Computed values

- a-SiO₂ with a surface OH coverage of 4.1 per nm², reaction [C4H9O3P]H* + Ru(EtCp)(dmpd) → [C4H9O3P]Ru(EtCp)* + Hdmpd (Ru(EtCp)(dmpd) = (2,4-dimethylpentadienyl)(ethylcyclopentadienyl)ruthenium) at a full inhibitor layer of butylphosphonic acid (bound by BuPO3H2 + OH* → PC4H10O3* + H2O; 3.4 per nm²), 1.45 nm² cell: optB88-vdW//r2SCAN+rVV10 (remark: not checked against measurements; one patch of a glass that a learned potential made; the separated products may be too high; the slab has a lower form) ΔE_r for non-interacting reactants going to non-interacting products 0.88 eV
- decomposition of surface-bound CH₂CC to surface-bound CHCC and hydrogen adatom on Ru(0001): optB88-vdW//rev-vdW-DF2 (remark: not checked against measurements) reaction energy for separately adsorbed reactants and products 0.07 eV
- reaction Ni(EtCp)2* → Ni(EtCp)* + (EtCp)* on Al/Ni-terminated NiAl(110): RPBE//rev-vdW-DF2 (remark: this method puts whole depositions too far uphill) reaction energy for separately adsorbed reactants and products -0.74 eV
- Ni(CH₂CHCH₂)₂* + H* -> Ni(CH₂CHCH₂)* + CH₃CHCH₂* step on the Si-terminated NiSi₂(111) slab: r2SCAN+rVV10//rev-vdW-DF2 (remark: this method puts whole depositions too far uphill) reaction energy for separately adsorbed reactants and products -0.71 eV
- (110) surface of tantalum carrying 0.8 Cl per nm² on the terrace, etch step *TaCl3 + *Cl → TaCl4(g) (the Ta is an adatom, and takes Cl from the terrace), 1.23 nm² cell: rev-vdW-DF2//r2SCAN+rVV10 (remark: not checked against measurements; the open-shell product is less sure) overall reaction energy to the desorbed products 5.18 eV
- a-HfO₂ (6.7 OH/nm²) after dissociative adsorption of MoOCl₄ into MoOCl₃* and Cl*, reaction MoOCl3* + H2 → MoHOCl2* + HCl, 1.19 nm² cell: optB88-vdW//r2SCAN+rVV10 (remark: not checked against measurements; one patch of a glass that a learned potential made; other bonds change too; the precursor's own reaction is doubtful; the reference surface relaxed to a lower form) reaction energy from the separated reactants to the adsorbed products 0.70 eV, ΔE_r for non-interacting reactants going to non-interacting products 1.07 eV, reaction energy for desorption of the gaseous product 0.36 eV
- hydroxylated monoclinic ZrO2(-111), with 4.5 bridging OH per nm², reaction hexyne → C6H10* (in which its C bonds to the surface's O; hexyne = 3-hexyne), 1.33 nm² cell: optB88-vdW//r2SCAN+rVV10 (remark: not checked against measurements) reaction energy from the separated reactants to the adsorbed products -0.40 eV
- SiH₃Cl* dissociation to SiH₂Cl* + H* over Si-precovered, Si-terminated CoSi₂(111) (16.1 adatoms/nm²), 1.12 nm² cell: r2SCAN+rVV10//rev-vdW-DF2 (remark: not checked against measurements) reaction energy for separately adsorbed reactants and products -1.08 eV